With hybrid DFT (HSE06), we obtain for Al on Si's site next to Al on Si's site in alpha-quartz SiO2 (space group P3221) (charge -1, spin 1/2, about C1 symmetry, nucleus: O with 2 Al at 1.81 to 1.82 Å, with the most spin) a p contribution to the site's PAW-sphere spin magnetisation of 0.696 electrons.
Calculations on (CH3)2NNH2 adsorbed on Hf/N-terminated HfN(100) with rev-vdW-DF2 (remark: this method missed its lab check on binding energies; the program warned about an electronic state) yield a harmonic free energy of adsorption at 10 Pa and 200 °C of -0.05 eV, a harmonic free energy of adsorption at 10 Pa and 300 °C of 0.23 eV and a harmonic free energy of adsorption at 10 Pa and 400 °C of 0.50 eV.
Calculations on an N atom (bonded to N and C) of intact adsorbed benzotriazole on bare, unpassivated (0001) surface of the α polymorph of Al2O3 (coverage 0.73 per nm²) with PBEsol ΔSCF on r2SCAN+rVV10 geometries (remark: not checked against measurements; less sure, as electrons probably drifted into a level that the hole pulls down) yield a core-level N 1s binding-energy shift (relative to N bonded to N and C in gaseous benzotriazole) of -0.24 eV.
Calculations on K/1H-WSe2 free-standing monolayer with two adjacent top-face Se monovacancies (one K atom) (at the transition state for passing through) with r2SCAN+rVV10 yield a height above the mid-plane of the sheet of -1.18 Å, an electrons lost by K according to Bader charge analysis of 0.65 e, a Hirshfeld atomic spin moment, K of 0.04 μ_B, a N↑ − N↓ of 1 μ_B, a closest K–Se distance of 2.63 Å and a closest K–W distance of 2.72 Å.
With DFT (r2SCAN), we obtain for a Ga atom (with a share of the trapped electrons; neighbours O at 1.86, 1.89 and 1.97 Å; nearest metal Zn at 2.49 Å; 1.37 Å from the defect) at an O vacancy (charge 0; the missing O was bonded to 1 In, 1 Ga and 1 Zn; nearest metals Ga at 1.4 Å, Zn at 1.8 Å, In at 2.2 Å, Zn at 3.0 Å and In at 3.5 Å) in amorphous InGaZnO4 with a low mass density of 5.24 g cm⁻³ (remark: such values missed their lab check; a learned potential made the glass) a C_Q (e²qQ/h) of ⁷¹Ga of -20.0 MHz and an electric-field-gradient (EFG) asymmetry η of 0.63.
Calculations on a substrate-free HfO2 film 6 cation layers thick, cut parallel to the (001) plane of the antipolar Pbca crystal (indexed on a 10.0 × 5.2 × 5.0 Å cell, at -1.5% biaxial strain, bare) with r2SCAN+rVV10 (remark: not checked against measurements) yield a distance between cation planes 1 and 2, counting inward from the surface (average of top and bottom faces) of 2.304 Å, a distance between cation planes 2 and 3, counting inward from the surface (average of top and bottom faces) of 2.596 Å and a distance between cation planes 3 and 4, counting inward from the surface (average of top and bottom faces) of 2.551 Å.
With rev-vdW-DF2, we obtain for O2* on the Si-terminated RhSi(011) surface (MnP structure type, axes b < a < c) (remark: this method missed its lab check on binding energies) a harmonic free energy of adsorption at 10 Pa and 200 °C of -1.02 eV, a harmonic free energy of adsorption at 10 Pa and 300 °C of -0.78 eV and a harmonic free energy of adsorption at 10 Pa and 400 °C of -0.54 eV.
Calculations on the gas-phase reaction Al(CH3)3 + SiH3OSiOSiH3 → Al(Si(CH3)(OSiH3)2)(CH3)2 (second reactant: a molecular model of a twofold Si, which is a silylene; surface modeled: silica) with ωB97X-D3(BJ) (remark: the new group bends back onto the metal, which a surface may not allow) yield an Al–C distance in the product (broken bond) of 3.80 Å, a product Mayer bond order for the broken aluminum–carbon bond of 0.00, an Al-Si distance in the product (new bond) of 2.46 Å, a MBO(Al–Si) for the new bond in the product of 0.85, a Si-C distance in the product (new bond) of 1.86 Å and a MBO(Si–C) for the new bond in the product of 1.17.
Calculations on the aqueous conversion of [Zn(C4H5O6)(H2O)4]⁺ (octahedral, singlet, ligand bound by 1 alcohol OH and 1 carboxyl O, protonated at alcohol O, carboxyl O and coordinated alcohol O) to [Zn(C4H5O6)(H2O)5]⁺ (octahedral, singlet, ligand bound by 1 carboxyl O, protonated at alcohol O ×2 and carboxyl O) (balanced by liquid water; ligand, in any protonation state: L-tartrate) with PBE0-D3(BJ)/SMD//B3LYP-D4 with no outer waters (remark: not checked against measurements) yield a standard Gibbs free energy change at 25 °C of 6.1 kJ/mol.
With rev-vdW-DF2, we obtain for N2 adsorbed on Rh(111) already carrying 11.9 F adatoms per square nanometre (1.01 nm² cell) a net charge of the adsorbed species by Bader analysis of 0.06 e, a Δφ on adsorption of -0.21 eV and a maximum harmonic vibrational wavenumber of the adsorbate of 2286 cm⁻¹.
With r2SCAN+rVV10, we obtain for a free-standing (10-10) film of 6 cation layers cut from wurtzite (P63mc) GaN (2×1 cell, with 2 HF taken up on each face per 33 Å² cell) (remark: not checked against measurements; sensitive to the arrangement of H; the k-mesh can miss a band edge) an electron affinity from the bulk CBM, averaged over both surfaces of 5.69 eV.
With scalar-relativistic Hartree-Fock, we obtain for an isolated neutral Ti–Re atom pair (lowest electronic state found, relative to the separate atoms) (remark: not checked against measurements; lacks spin-orbit coupling, which matters here) an interaction energy at a separation of 1 Å of 133.8 eV, an interaction energy at a separation of 1.1 Å of 81.76 eV, an interaction energy at a separation of 1.2 Å of 50.26 eV, an interaction energy at a separation of 1.3 Å of 31.05 eV, an interaction energy at a separation of 1.4 Å of 19.65 eV and an interaction energy at a separation of 1.5 Å of 13.26 eV.